According to r²SCAN+D4, C substituting for N (site 4 of 5) in In3Ga3N5As (Cm) (1 in 15) has a density of states within about 0.4 eV of the Fermi level of 0.037 states/eV per atom.
According to r2SCAN, an In dopant on an Al site (In_Al) (site 6 of 9) in trigonal Pt4Cu2Al9 (P3m1) (1 out of 27) has a density of states within about 0.4 eV of the Fermi level of 0.185 states/eV per atom.
At the r2SCAN level, hexagonal Cu6ZnAl (P-6m2) shows a density of states within about 0.4 eV of the Fermi level of 0.281 states/eV per atom.
According to rMS-RPBEl, rock-salt indium monophosphide (Fm-3m) has a density of states within about 0.4 eV of the Fermi level of 0.489 states/eV per atom.
According to r²SCAN+SOC, a neutral vacancy on the Ba sublattice (V_Ba) in EuGe2-type barium silicide (simulation box of 27 atoms) has a density of states within about 0.4 eV of the Fermi level of 0.353 states/eV per atom.
According to r²SCAN+rVV10, a Cu dopant on a Si site (Cu_Si) in hexagonal Hf5Si3 (P63/mcm) (1 out of 12) has a density of states within about 0.4 eV of the Fermi level of 0.474 states/eV per atom.
According to vdW-DF3-opt2, a Ni dopant on a Fe site (Ni_Fe) in tetragonal Nb2FePd (P4/mmm) (25% Ni-doped) has a density of states within about 0.4 eV of the Fermi level of 0.966 states/eV per atom.
According to PBEsol, a Zn dopant on an Al site (Zn_Al) in orthorhombic PtPdAl (Pnma) (1 out of 8) has a density of states within about 0.4 eV of the Fermi level of 0.345 states/eV per atom.
At the PBEsol level, Na substituting for Mo in Mo (Im-3m) (1 in 32) (remark: doubtful) shows a density of states within about 0.4 eV of the Fermi level of 0.588 states/eV per atom.
At the TM level, a neutral O interstitial in VTiTaC3 (P3m1) (24-atom cell) shows a density of states within about 0.4 eV of the Fermi level of 0.315 states/eV per atom.
According to LDA, an In dopant on a Sn site (In_Sn) in rhombohedral NiSnSb (R-3m) (25% In-doped) has a density of states within about 0.4 eV of the Fermi level of 0.489 states/eV per atom.
According to r2SCAN, Hg substituting for Al (site 5 of 5) in Ni2Al9 (P21/c) (1 in 36) has a density of states within about 0.4 eV of the Fermi level of 0.305 states/eV per atom.